Computed values

trirutile-type Al$_2$TeO$_6$; HSE06 hybrid DFT; calculated minimum direct energy gap 4.41 eV; D$_{calc}$ 5.35 g/cm^3; energy relative to the most stable decomposition products -124 meV per atom
AlAsO$_4$ (space group P$\bar{4}$2$_1$m, No. 113); r2SCAN meta-GGA; net magnetization 0.00 μB per atom
La$_2$Th$_4$O$_{11}$ (space group Cm, No. 8); HSE06 hybrid DFT; HSE06 bulk modulus 162 GPa; HSE06 shear modulus G 75 GPa; Young's modulus calculated with HSE06 194 GPa
LiMnF$_3$ (space group R3c, No. 161); r²SCAN+U with spin-orbit coupling; angle of spin canting 0.19 degrees; weak FM moment per magnetic site 0.017 Bohr magnetons
Zr$_3$V$_5$Bi (space group Ama2, No. 40); r2SCAN meta-GGA; E$_{form}$ -0.05 eV atom⁻¹
melilite Sr$_2$FeSi$_2$O$_7$; r²SCAN+U; cell volume per atom 14.1 Å³/atom
Cu$_2$FeRh$_3$O$_7$ (space group P$\bar{1}$, No. 2); r²SCAN+U; net magnetization 0.00 μB per atom
PtAu$_2$O$_5$ (space group P2/m, No. 10); r2SCAN meta-GGA; E$_{form}$ -0.08 eV atom⁻¹
NaBeNi$_4$Al$_6$O$_{18}$ (space group P2$_1$/m, No. 11); r2SCAN meta-GGA; bulk modulus 199 GPa
cubic Cs$_2$AgSbCl$_6$; HSEsol; E$_{form}$ -1.41 eV atom⁻¹
Li3InP2 (space group I-42d); r2SCAN meta-GGA; E$_{form}$ -0.71 eV atom⁻¹
YC$_3$N$_5$ (space group P2$_1$/m, No. 11); r²SCAN+rVV10; calculated band gap 0.00 eV
CuO (space group Cc, No. 9); r²SCAN+U; E$_{form}$ -0.72 eV atom⁻¹; vs experiment: CuO (tenorite, C2/c): formation enthalpy -165.3 kJ/mol (298 K)
PtSi2O6 (space group I4/mmm); r2SCAN meta-GGA; cell volume per atom 15.9 Å³/atom
In$_2$N (space group P$\bar{4}$m2, No. 115); r2SCAN meta-GGA; net magnetization 0.00 μB per atom
Sc$_4$AlN$_5$ (space group Cmc2$_1$, No. 36); r2SCAN meta-GGA; D$_{calc}$ 4.15 g/cm^3; energy relative to the most stable decomposition products 45 meV per atom; energy of cohesion 6.39 eV atom⁻¹